With WC, we obtain for Nb6FeRh (space group Pm-3) a DOS within ~0.2 eV of E_F of 0.759 states/eV per atom. Calculations on Re₃TaTi (space group Fmm2) (-2.4% (001) biaxial strain) with PET-MAD-S 1.6 (machine-learned potential) yield an energy difference ΔE with respect to the unstrained lattice of 19.74 meV per atom and an average in-plane stress (tensile positive) of -9.136 GPa. Calculations on La₂S₂HF (space group P-6m2) with r2SCAN yield an elastic stiffness constant C13 of 46.69 GPa, an elastic stiffness constant C33 of 122.6 GPa, an elastic stiffness constant C44 of 50.12 GPa, a ν (Hill average) of 0.260, a longitudinal acoustic velocity (polycrystalline average) of 5.418 km/s and a transverse wave speed c_T in a polycrystalline solid of 3.087 km/s. Calculations on Li₆PO₅Cl (space group F-43m) with HSE06 yield a formation energy of -2.31 eV/atom. With PBEsol, we obtain for AlCu₃Ir₄ (space group I4/mmm) a K_0 of 262 GPa. Calculations on CoBaS₂O₈ (space group R-3) with WC yield a calculated bandgap energy of 0.40 eV. Calculations on GdZnSi (space group P-6m2) with WC yield a DOS within ~0.2 eV of E_F of 0.473 states/eV per atom, a mean Fermi speed of 4.658 10⁵ m/s, a spin polarisation near the Fermi level of -21.24 % and a largest on-site spin moment of 7.033 μB. Calculations on Ni₅Rh₃ (space group I-4m2) with HSE06 yield a net magnetization of 1.01 μB per atom. Calculations on Pd2Si (space group P-62m) (-1.5% uniaxial strain along [11-20]) with SevenNet-0 (machine-learned potential) yield an energy difference ΔE with respect to the unstrained lattice of 0.655 meV per atom and a uniaxial tensile stress (negative in compression) of -0.998 GPa. With PBEsol, we obtain for FeIrLuB₂ (space group I-4m2) a formation energy of -0.60 eV/atom. With HLE16, we obtain for C6H6IP (space group P21/m) (at 1 GPa) a calculated smallest direct gap of 3.173 eV. With HSE06, we obtain for NiCaSi₂ (space group R-3m) a K_0 of 89 GPa. Calculations on Zn₂CoFeV₈ (space group I4/mmm) with r2SCAN (remark: doubtful) yield a net magnetization of 0.17 μB per atom. With PBEsol, we obtain for Co₄Ir₂MoTa (space group Cmmm) a DOS within ~0.2 eV of E_F of 0.815 states/eV per atom, a spin polarisation near the Fermi level of 3.07 % and a largest on-site spin moment of 0.046 μB. With PBEsol, we obtain for Ru₃Zr₃GeSi₂ (space group P-62m) a formation energy of -0.90 eV/atom. With r2SCAN, we obtain for Zn₂LaSrSi₂ (space group C2/m) a ρ of 4.955 g/cc, an average nearest-neighbour interatomic distance of 2.716 Å, a lattice constant a of 14.66 Å, a b-axis lattice constant of 8.459 Å, a lattice parameter c of 8.939 Å and a β (conventional cell) of 90.01 deg. Calculations on Cs2ScI5 (space group P4/mmm) (+1.5% uniaxial strain along [001]) with PBEsol yield an effective mass of electrons of 2.33 m₀. Calculations on Nb₂Ta₃C₅ (space group Immm) (+2.25% (010) biaxial strain) with r²SCAN-L yield a calculated bandgap energy of 0.00 eV. Calculations on AgNCO (space group Pm) with evGW0@r²SCAN yield a photon energy at which the absorption coefficient reaches 10 μm⁻¹ of 4.055 eV, a reflectance (589 nm) of 14.02 %, a refractive index n (λ = 589 nm) of 2.197, an Im(ñ) at 589 nm of 0.000, a refractive index n (λ = 193 nm) of 2.255 and an Im(ñ) at 193 nm of 1.210. Calculations on Co₇RuTa₄ (space group P2/m) (+2.4% (001) biaxial strain) with PBEsol yield a net magnetization of 0.24 μB per atom. With vdW-DF3-opt1, we obtain for CdRh₃La₂ (space group R-3m) (same cell size and shape as La₂Rh₃Zn) a DOS within ~0.2 eV of E_F of 0.529 states/eV per atom. Calculations on GaSc₂YN₄ (space group Cm) with SOGGA11 yield a volume of 11.8 Å^3/atom. Calculations on SnSi₅C₃Ge₃ (space group P3m1) with rSCAN yield a calculated bandgap energy of 0.00 eV. With HSE06, we obtain for BeZnPb2As4 (space group P1) (remark: doubtful: it includes the strain energy of another functional's geometry) a formation energy of -0.08 eV/atom. Calculations on AlGa₂Sb₃ (space group Cm) with r2SCAN yield a volume of 29.1 Å^3/atom. Calculations on Zn₄Mg₂Se₅Te (space group Cm) with HSE06 yield a min. Mg–1NN distance of 2.545 Å and a largest Mg–ligand distance in the first coordination shell of 2.726 Å. Calculations on Rb2MoOCl5 (space group I4mm) (on the lattice of Cs2MoOCl5) with r2SCAN yield a net magnetization of 0.11 μB per atom. Calculations on Be₅Cd₂S₇ (space group R3m) with PBEsol yield an effective mass of electrons of 0.46 m₀. As measured, NbO2 (tetragonal, I41/a) has a bulk modulus of 234.55 GPa (298 K, isothermal, Hill average from single-crystal constants, ultrasonic pulse). With PET-OMat-S (machine-learned potential), we obtain for NbO₂ (space group Fm-3m) a K_0 of 268 GPa. Calculations on Al₃InB₂N₆ (space group P3m1) (at 10 GPa) with PET-MAD-S 1.6 (machine-learned potential) yield a volume of 9.3 Å^3/atom. Calculations on FePtAl (space group P63/mmc) with LAK yield a formation energy of -0.61 eV/atom. With r²SCAN+D3(BJ), we obtain for C₁₆H₁₂N₈Te₂ (space group P-1) (remark: doubtful) an orientationally averaged effective hole mass (harmonic average) of 4.159 m₀.